Calculated properties

DD-RSH-CAM gives Ba₂Ca₂SiGeS₈ [Pm, no. 6] a computed band gap of 4.36 eV.

DFT-r2SCAN gives Sc₂O₃ (scandium oxide) [Pbcn, no. 60] a computed band gap of 4.14 eV. Experimentally, Sc2O3 (Ia-3) has a band gap of 6.0 eV (approximate).